compound  space group  theory  permittivity at 633 nm (ε1)  permittivity at 633 nm (ε2)
In3Zn3Mg10  No. 189  r2SCAN meta-GGA  -32  20
NbHf2Si2  No. 127  r2SCAN meta-GGA  3.3  18